a-InGaZnO$_{4}$ model prepared by cooling at 270 K/ps, O atom (bonded to 2 In and 1 Zn; 3.92 Å from the defect) at interstitial H (charge -1; as a hydroxyl; nearest metals Ga at 2.3 Å, Ga at 2.3 Å, Zn at 2.4 Å, Zn at 2.5 Å and In at 3.2 Å) by HSE06 on r2SCAN geometries (remark: such values missed their lab check; a learned potential made the glass; metals trap two of the electrons, and in HSE06 such forms are almost never as stable as charge +1; includes a lasting rearrangement of the glass) => oxygen-17 quadrupolar coupling C_Q -3.41 MHz